Crystal	Symmetry	System	Method	Remark	Result
LaMoB4	Cmmm	-	r²SCAN+rVV10	-	rigidity modulus 163 GPa; modulus of elasticity 383 GPa
NaGe28MoTe6Se24	P1	-	r2SCAN	the magnetic order is undecided	net magnetization 0.05 μB/atom
Cr5Te6	R-3	-	r2SCAN	-	average surface energy of the equilibrium crystal shape 0.47 J m⁻²; Wulff area fraction of the main facet family 32 %; flatness of the Wulff polyhedron 1.09; particle elongation (Gibbs–Wulff construction) 1; sphericity Ψ of the equilibrium particle shape 0.95; ΔE_f (5 nm particle) -0.352 eV per atom
(010) InCuBaS3 surface	Cm	-	r²SCAN+rVV10	-	surface energy γ 0.63 J m⁻²
(13-1) TaAu3Mg2O6 surface	C2/m	-	r2SCAN	-	surface energy γ 0.92 J m⁻²
Ga2Ni12FeSb	I4/mmm	-	r2SCAN	-	rigidity modulus 91 GPa; modulus of elasticity 236 GPa
FeTa4SiB2	I4/mcm	-	r2SCAN	-	bulk modulus B_0 253 GPa
Mg3Cs4As2S2	Cccm	-	HSE06+D3	-	mean atomic volume 33.6 A^3/atom
(0001) CdBiSbO6 surface	P312	-	band alignment in G0W0 (on r²SCAN's bands)	-	G0W0 ionization potential of the most stable surface 8.89 eV; G0W0 electron affinity 6.47 eV
Be2Tm2O5	P-1	interstitial hydrogen	the study of a defect in HSE06 (with r²SCAN's lattice and size correction)	4f levels left out	donor ionisation energy E_C − E_D calculated with HSE06 1.85 eV; E_A − E_VBM of the defect (HSE06) 3.83 eV; deepest defect transition level measured from the nearer of the VBM and CBM (HSE06) 1.85 eV; formation energy of interstitial H⁺ at the valence band maximum (HSE06, relative to H2 gas) -2.55 eV
Ruddlesden-Popper Sr3Fe2O6	I4/mmm	-	r2SCAN	-	net magnetization 0.00 μB/atom
Zn2Ir2NiGe2	P4/mmm	-	r2SCAN	-	net magnetization 0.00 μB/atom
Ti5C4O2	P-3m1	-	r2SCAN	-	net magnetization 0.00 μB/atom
ZnTi4Sr	P-3m1	-	r²SCAN+rVV10	-	theoretical density 4.11 g/cm^3; E_hull (compound itself excluded from the hull) 64 meV per atom; atomisation energy per atom 3.91 eV per atom; DOS at the Fermi level 0.71 per eV per atom
CdI2-type cobalt dioxide	-	-	r²SCAN+U	-	site magnetic moment (max.) 1.04 μB; J_s 0.00 T; FM stabilisation energy against the most favourable competing order -18.5 meV per magnetic atom
Cd2PmF7	I4/m	-	r²SCAN+rVV10	-	mean atomic volume 12.6 A^3/atom
Ti2AuC	P63/mmc	-	r2SCAN	-	bulk modulus B_0 172 GPa
Mg3Sr3Te2O12	Ia-3d	-	r²SCAN+rVV10	-	bulk modulus B_0 116 GPa
In2SbTe	R3m	-	r²SCAN+rVV10	-	heat of formation -0.25 eV per atom
TlAu6Cu18Te	Cmcm	-	r2SCAN	-	heat of formation -0.04 eV per atom
Ir3FeLa2	R-3m	-	r2SCAN	-	theoretical density 13.38 g/cm^3; E_hull (compound itself excluded from the hull) 19 meV per atom; atomisation energy per atom 6.29 eV per atom; DOS at the Fermi level 0.66 per eV per atom
SnAgF6	P-1	-	r²SCAN+rVV10	-	net magnetization 0.00 μB/atom
CrBi30GdSe40S8	P1	-	r²SCAN+rVV10	-	theoretical density 6.95 g/cm^3; E_hull (compound itself excluded from the hull) 104 meV per atom; atomisation energy per atom 3.13 eV per atom
Al5Tc3B	Cmcm	-	r2SCAN	-	rigidity modulus 93 GPa; modulus of elasticity 240 GPa
SnHf2NaB3	P-6m2	-	r2SCAN	-	net magnetization 0.00 μB/atom
PaHoO4	I41/amd	-	HSE06	4f levels left out	calculated min. direct gap 4.77 eV
MgBaGeO4	P63	-	r2SCAN	-	theoretical density 4.44 g/cm^3; E_hull (compound itself excluded from the hull) 33 meV per atom; atomisation energy per atom 5.31 eV per atom
Ti3Sc7B12N3Cl	P3m1	-	r2SCAN	-	bulk modulus B_0 193 GPa
AgRhYSi	Cmcm	-	PBEsol	-	heat of formation -0.83 eV per atom
Sn11AgPd11ScLa12	Amm2	-	r2SCAN	-	theoretical density 8.14 g/cm^3; E_hull (compound itself excluded from the hull) 33 meV per atom; atomisation energy per atom 4.67 eV per atom; DOS at the Fermi level 0.32 per eV per atom
(211) antiperovskite PtFe3N surface	-	-	r2SCAN	-	surface energy γ 1.98 J m⁻²
ZnP3Br2	I-42d	-	HSE06	-	calculated energy gap 3.67 eV